Calculated properties

DFT-PBEsol run on Ba6Tc2N6O (R-3) (remark: doubtful) finished: mean Tc-site bond distance (CN = 3) = 1.800 Å